{"formula": "GaLaTeSe", "sg": "#6", "xc": "GGA-PBEsol", "E_form [eV atom⁻¹]": -1.22}
{"formula": "Cd4ZnS5", "sg": "I-4", "xc": "PBEsol+D3", "E_form [eV atom⁻¹]": -0.74}